DFT results

compound, space group, functional, result
Sc3RhGaAl2Ge2, Amm2, r2SCAN, a-axis plasma energy 2.9 eV; Drude plasma frequency along b 2.7 eV; c-axis plasma frequency 2.6 eV
tetragonal tantalum chromium boride Ta₂CrB₂, P4/mbm, r2SCAN, free-carrier plasma frequency 2.4 eV; r.m.s. band velocity at the Fermi level 0.29 ×10⁶ m/s; DOS at E_F summed over both spin channels 0.30 per eV per atom; EPC constant λ 0.20; transport EPC parameter 0.22; phonon energy at 50% of the integrated transport EPC strength λ_tr 32 meV